## Ba2Sr3CaO6 (C2/m)
r2SCAN+D3(BJ) results
remark: doubtful: the cell and its end members may not have kept one structure
mixing enthalpy with respect to P4/mmm SrCaO2 and P4/mmm BaSrO2: 1.576 meV/atom

## hexagonal Gd2GeNi2Si (P-6m2)
PBEsol results
near-Fermi-level density of states (DOS, window half-width ≈ 0.2 eV): 1.107 states/eV per atom
spin polarisation in the vicinity of the Fermi level: -8.14 %
largest single-site spin moment (m_max): 6.799 Bohr magnetons
G_VRH: 26.70 GPa
modulus of elasticity (Hill average): 72.53 GPa
elastic stiffness coefficient c11: 178.0 GPa

## rhombohedral Cu2MgO6W (R3)
LDA results
net magnetization: 0.17 μB per atom

## rhombohedral Al3Ga2PSb4 (R3m)
PBEsol results
remark: without LO-TO splitting
ω_max(Γ): 411 cm^-1

## hexagonal BaMgOPo (P63mc), +1% (0001) biaxial strain
r2SCAN+D4 results
volume per atom: 28.6 Å^3/atom

## monoclinic Be2N3SbSi2 (C2)
optPBE-vdW results
formation energy per atom: -0.62 eV atom⁻¹

## tetragonal Cu2Si2Y (I4/mmm)
r²SCAN results
near-Fermi-level density of states (DOS, window half-width ≈ 0.2 eV): 0.223 states/eV per atom

## monoclinic Al3Ca2GaTe8 (Pm)
r²SCAN results
volume per atom: 32.1 Å^3/atom